Formula, Space group, System, experimental value, Method, Remark, Result
zirconium orthogermanate, No. 65, -, -, r²SCANh, -, calculated band gap Eg 2.9 eV
CdZn₂Se₃, No. 156, at p = 3 GPa, -, HSE06, -, minimum optical phonon frequency ω_min at the Γ point (imaginary modes negative) 35.32 cm-1
CaMgZn₂Al, No. 119, -0.75% equibiaxial strain in (001), -, r2SCAN, -, cell parameter a 4.251 Å; c lattice constant 11.30 Å; density ρ 3.612 g/cm^3; average nearest-neighbor distance 2.693 Å; minimum first-shell distance around Zn 2.449 Å; longest Zn bond length in the first coordination shell 2.661 Å
MgSc2Ru, P4/mmm, on the lattice of MgSc2Zr, -, r2SCAN, -, minimum optical phonon frequency ω_min at the Γ point (imaginary modes negative) 98.75 cm-1
B3 beryllium monosulfide, -, at p = 1.5 GPa, BeS (F-43m) at ambient pressure: band gap 5.5 eV, TASK, -, calculated band gap Eg 4.3 eV
PdAgSn₄, No. 123, -, -, HSE06, -, K0 71 GPa
K5AuI4, C2/m, -, -, PET-OMAD-S (machine-learned potential), -, mean atomic volume 42 Å³ per atom
PdCu3, Pmm2, -, -, rMS-RPBEl, doubtful: it includes the strain energy of another functional's geometry, enthalpy of formation -0.1 eV/atom
Mo₂IrSi₃, No. 123, -, -, PBEsol, -, minimum optical phonon frequency ω_min at the Γ point (imaginary modes negative) 57.94 cm-1
Ta₂AuZn, No. 123, -, -, PET-OMat-S (machine-learned potential), without LO-TO splitting, highest Γ-point phonon frequency 216 cm-1
greenockite (cadmium(II) sulfide), -, [0001]–[1-100] shear strain: +0.75%, -, PBEsol, -, energy difference ΔE with respect to the unstrained lattice 0.068 meV atom⁻¹; stress in shear 0.113 GPa
Ga₂TeS, No. 160, -, -, rev-vdW-DF2, -, hole conductivity effective mass (directional harmonic mean) 0.365 m0; G_Hill 15.90 GPa; isotropic Young's modulus in the Voigt–Reuss–Hill (VRH) scheme 39.94 GPa; elastic stiffness constant C11 76.33 GPa; elastic stiffness constant C12 20.28 GPa